We ran DFT-r2SCAN on monoclinic CoCu2Sc8 (C2/m) and found that its states at the Fermi level per eV per atom of its element (Sc 3d) is 0.54, its states at the Fermi level per eV per atom of its element (Co 3d) is 0.29 and its states at the Fermi level per eV per atom of its element (Cu 3d) is 0.060.

When hexagonal PRhY (P-6m2) is calculated with DFT-r2SCAN, the states at the Fermi level per eV per atom of its element (Y 4d) is 0.45, the states at the Fermi level per eV per atom of its element (Rh 4d) is 0.60 and the states at the Fermi level per eV per atom of its element (P 3p) is 0.40.

When Ba2AuSn (P4/mmm) is calculated with DFT-r2SCAN, the states at the Fermi level per eV per atom of its element (Ba 5d) is 0.61, the states at the Fermi level per eV per atom of its element (Au 5d) is 0.017, the states at the Fermi level per eV per atom of its element (Sn 5s) is 0.032 and the states at the Fermi level per eV per atom of its element (Sn 5p) is 0.52.

We ran r²SCAN+U on orthorhombic Eu3Mn2CmO8 (Amm2) and found that its states at the Fermi level per eV per atom of its element (Eu 5d) is 0.019, its states at the Fermi level per eV per atom of its element (Eu 4f) is 3.87, its states at the Fermi level per eV per atom of its element (Mn 3d) is 0.097, its states at the Fermi level per eV per atom of its element (Cm 6d) is 0.012, its states at the Fermi level per eV per atom of its element (Cm 5f) is 0.013 and its states at the Fermi level per eV per atom of its element (O 2p) is 0.061.

We ran DFT-r2SCAN on tetragonal In6LaMg (P4/mmm) and found that its states at the Fermi level per eV per atom of its element (La 5d) is 1.02, its states at the Fermi level per eV per atom of its element (La 4f) is 0.13, its states at the Fermi level per eV per atom of its element (In 5s) is 0.12 and its states at the Fermi level per eV per atom of its element (In 5p) is 0.42.

When Cu3BSe4 (I-42m) is calculated with DFT-r2SCAN, the states at the Fermi level per eV per atom of its element (Cu 3d) is 0.52, the states at the Fermi level per eV per atom of its element (B 2p) is 0.039 and the states at the Fermi level per eV per atom of its element (Se 4p) is 0.71.

When monoclinic CoMn2Na2S6 (C2/m) is calculated with DFT-r2SCAN, the states at the Fermi level per eV per atom of its element (Co 3d) is 0.21, the states at the Fermi level per eV per atom of its element (Mn 3d) is 0.50 and the states at the Fermi level per eV per atom of its element (S 3p) is 0.30.

We ran DFT-r2SCAN on orthorhombic B2MgRh2 (Fddd) and found that its states at the Fermi level per eV per atom of its element (Rh 4d) is 0.054 and its states at the Fermi level per eV per atom of its element (B 2p) is 0.073.